{"formula": "MoI adsorbed on Mo(110) precovered with 8.0 O per nm²", "case": "1.12 nm² cell", "xc": "rev-vdW-DF2", "remark": "the layer rearranges into a higher form than its reference, and a lower one may exist", "net Bader charge on the adsorbate [e]": 0.22, "work function change on adsorption [eV]": -0.31, "highest harmonic wavenumber of the adsorbate [cm-1]": 253}
{"formula": "tBuCOOH adsorbed on bare α-MoO3(010)", "case": "molecular adsorbate, areal density 0.77 nm⁻²", "xc": "r2SCAN+rVV10", "net Bader charge on the adsorbate [e]": 0.03, "vacuum level shift on adsorption [eV]": -0.43}